Computed values

| crystal | system | theory | remark | shortest Ni-I distance [Å] | I-Ni-I angle [degrees] |
|---|---|---|---|---|---|
| gaseous NiI2⁺ | doublet, rearranged, cation of: nickel diiodide | ωB97X-D3(BJ) | the ion may have a lower form | 2.561 | 63 |